Sc4MgO (space group C2/c) | r²SCAN | Sc 3d PDOS per atom integrated over occupied states 1.9 | centre of gravity of the occupied Sc 3d states with respect to the Fermi energy -0.99 eV | O 2p PDOS per atom integrated over occupied states 5.0 | centre of gravity of the occupied O 2p states with respect to the Fermi energy -6.38 eV
K2NpI4Cl2 (space group #12) | r2SCAN+U | K 3p PDOS per atom integrated over occupied states 6.0 | mean energy of the filled potassium 3p states measured from the valence band edge -13.12 eV | Np 6d PDOS per atom integrated over occupied states 2.3 | Np 5f PDOS per atom integrated over occupied states 3.9 | mean energy of the filled neptunium 5f states measured from the valence band edge -1.35 eV | I 5p PDOS per atom integrated over occupied states 5.4
Ti6CoTe2 (space group P-62m) | r²SCAN | Te 5p PDOS per atom integrated over occupied states 4.3 | centre of gravity of the occupied Te 5p states with respect to the Fermi energy -5.30 eV
Mg4Rh5Ir (space group #123) | r²SCAN | Rh 4d PDOS per atom integrated over occupied states 8.7 | centre of gravity of the occupied Rh 4d states with respect to the Fermi energy -2.13 eV | Ir 5d PDOS per atom integrated over occupied states 7.8 | centre of gravity of the occupied Ir 5d states with respect to the Fermi energy -3.36 eV
Au3Ga2Bi (space group Pmmn) | r²SCAN | Au 5d PDOS per atom integrated over occupied states 9.6 | centre of gravity of the occupied Au 5d states with respect to the Fermi energy -4.92 eV | Ga 4s PDOS per atom integrated over occupied states 1.3 | centre of gravity of the occupied Ga 4s states with respect to the Fermi energy -6.58 eV | Ga 4p PDOS per atom integrated over occupied states 2.2 | centre of gravity of the occupied Ga 4p states with respect to the Fermi energy -3.96 eV
ScTi2AlC (space group #123) | r²SCAN | C 2p PDOS per atom integrated over occupied states 3.4 | centre of gravity of the occupied C 2p states with respect to the Fermi energy -3.40 eV
C26H26Br2N4O2 (space group #2) | r2SCAN+rVV10 | C 2p PDOS per atom integrated over occupied states 2.8 | mean energy of the filled carbon 2p states measured from the valence band edge -5.04 eV | H 1s PDOS per atom integrated over occupied states 0.7 | mean energy of the filled hydrogen 1s states measured from the valence band edge -5.26 eV | O 2p PDOS per atom integrated over occupied states 4.6 | mean energy of the filled oxygen 2p states measured from the valence band edge -3.76 eV
Pt9In2Al (space group P4/mmm) | r²SCAN | Pt 5d PDOS per atom integrated over occupied states 9.0 | centre of gravity of the occupied Pt 5d states with respect to the Fermi energy -3.28 eV | In 5s PDOS per atom integrated over occupied states 1.2 | centre of gravity of the occupied In 5s states with respect to the Fermi energy -6.30 eV | In 5p PDOS per atom integrated over occupied states 2.1 | centre of gravity of the occupied In 5p states with respect to the Fermi energy -4.73 eV
RbMgTiF6 (space group #74) | r2SCAN+U | Rb 4p PDOS per atom integrated over occupied states 6.0 | mean energy of the filled rubidium 4p states measured from the valence band edge -11.29 eV | Ti 3d PDOS per atom integrated over occupied states 1.9 | mean energy of the filled titanium 3d states measured from the valence band edge -3.64 eV | F 2p PDOS per atom integrated over occupied states 5.7 | mean energy of the filled fluorine 2p states measured from the valence band edge -5.54 eV
Ba8Pt2AuIn (space group P2/m) | r²SCAN | Ba 5p PDOS per atom integrated over occupied states 6.0 | centre of gravity of the occupied Ba 5p states with respect to the Fermi energy -14.49 eV | Pt 5d PDOS per atom integrated over occupied states 9.5 | centre of gravity of the occupied Pt 5d states with respect to the Fermi energy -3.03 eV | Au 5d PDOS per atom integrated over occupied states 9.9 | centre of gravity of the occupied Au 5d states with respect to the Fermi energy -4.83 eV
ZnGaAl2 (space group #194) | r²SCAN | Al 3p PDOS per atom integrated over occupied states 2.3 | centre of gravity of the occupied Al 3p states with respect to the Fermi energy -4.74 eV
C15H19NO5 (space group P-1) | r2SCAN+rVV10 | N 2p PDOS per atom integrated over occupied states 1.9 | mean energy of the filled nitrogen 2p states measured from the valence band edge -7.67 eV
La2ScAg3Sn4 (space group P-4m2) | r²SCAN | La 5d PDOS per atom integrated over occupied states 2.0 | centre of gravity of the occupied La 5d states with respect to the Fermi energy -2.28 eV | La 4f PDOS per atom integrated over occupied states 0.2 | centre of gravity of the occupied La 4f states with respect to the Fermi energy -1.54 eV | Sc 3d PDOS per atom integrated over occupied states 1.7 | centre of gravity of the occupied Sc 3d states with respect to the Fermi energy -1.72 eV
NiIr5Ga4 (space group #123) | r²SCAN | Ni 3d PDOS per atom integrated over occupied states 8.6 | centre of gravity of the occupied Ni 3d states with respect to the Fermi energy -2.42 eV | Ir 5d PDOS per atom integrated over occupied states 8.1 | centre of gravity of the occupied Ir 5d states with respect to the Fermi energy -3.53 eV | Ga 4s PDOS per atom integrated over occupied states 1.0 | centre of gravity of the occupied Ga 4s states with respect to the Fermi energy -8.65 eV
rhenium tetraphosphide (ReP4) (space group #61) | r²SCAN | Re 5d PDOS per atom integrated over occupied states 6.3 | mean energy of the filled rhenium 5d states measured from the valence band edge -2.77 eV | P 3p PDOS per atom integrated over occupied states 3.4 | mean energy of the filled phosphorus 3p states measured from the valence band edge -5.15 eV
Ba2Au5Ga5 (space group #38) | r²SCAN | Ga 4p PDOS per atom integrated over occupied states 2.5 | centre of gravity of the occupied Ga 4p states with respect to the Fermi energy -3.68 eV
Y3MgRhIr2Zn2 (space group Amm2) | r²SCAN | Y 4d PDOS per atom integrated over occupied states 2.2 | centre of gravity of the occupied Y 4d states with respect to the Fermi energy -2.72 eV | Rh 4d PDOS per atom integrated over occupied states 8.8 | centre of gravity of the occupied Rh 4d states with respect to the Fermi energy -2.32 eV | Ir 5d PDOS per atom integrated over occupied states 8.3 | centre of gravity of the occupied Ir 5d states with respect to the Fermi energy -2.50 eV
YPd2Al4 (space group Pnma) | r²SCAN | Y 4d PDOS per atom integrated over occupied states 2.3 | centre of gravity of the occupied Y 4d states with respect to the Fermi energy -2.40 eV | Pd 4d PDOS per atom integrated over occupied states 9.3 | centre of gravity of the occupied Pd 4d states with respect to the Fermi energy -4.12 eV | Al 3p PDOS per atom integrated over occupied states 2.1 | centre of gravity of the occupied Al 3p states with respect to the Fermi energy -3.28 eV
VPS4 (space group #12) | r2SCAN+rVV10 | V 3d PDOS per atom integrated over occupied states 3.6 | mean energy of the filled vanadium 3d states measured from the valence band edge -1.80 eV | P 3p PDOS per atom integrated over occupied states 2.8 | S 3p PDOS per atom integrated over occupied states 4.5 | mean energy of the filled sulfur 3p states measured from the valence band edge -3.25 eV
RbAgI3 (space group #36) | r2SCAN+rVV10 | Rb 4p PDOS per atom integrated over occupied states 6.0 | centre of gravity of the occupied Rb 4p states with respect to the Fermi energy -10.98 eV | Ag 4d PDOS per atom integrated over occupied states 9.9 | centre of gravity of the occupied Ag 4d states with respect to the Fermi energy -3.34 eV | I 5p PDOS per atom integrated over occupied states 5.4 | centre of gravity of the occupied I 5p states with respect to the Fermi energy -2.31 eV
AgNiScF6 (space group #163) | r2SCAN+U | F 2p PDOS per atom integrated over occupied states 5.7 | mean energy of the filled fluorine 2p states measured from the valence band edge -4.31 eV
Mg2BiSe (space group R-3m) | r²SCAN | Bi 6s PDOS per atom integrated over occupied states 1.9 | centre of gravity of the occupied Bi 6s states with respect to the Fermi energy -11.05 eV | Bi 6p PDOS per atom integrated over occupied states 4.3 | centre of gravity of the occupied Bi 6p states with respect to the Fermi energy -2.53 eV | Se 4p PDOS per atom integrated over occupied states 5.4 | centre of gravity of the occupied Se 4p states with respect to the Fermi energy -4.31 eV
KAgHgCl4 (space group P21/m) | r2SCAN+rVV10 | K 3p PDOS per atom integrated over occupied states 6.0 | mean energy of the filled potassium 3p states measured from the valence band edge -12.13 eV | Ag 4d PDOS per atom integrated over occupied states 9.9 | mean energy of the filled silver 4d states measured from the valence band edge -1.61 eV | Hg 5d PDOS per atom integrated over occupied states 10 | mean energy of the filled mercury 5d states measured from the valence band edge -5.84 eV
BaAg4Ge (space group #63) | r²SCAN | Ba 5p PDOS per atom integrated over occupied states 6.0 | centre of gravity of the occupied Ba 5p states with respect to the Fermi energy -14.07 eV | Ag 4d PDOS per atom integrated over occupied states 9.9 | centre of gravity of the occupied Ag 4d states with respect to the Fermi energy -4.93 eV | Ge 4s PDOS per atom integrated over occupied states 1.7 | centre of gravity of the occupied Ge 4s states with respect to the Fermi energy -8.44 eV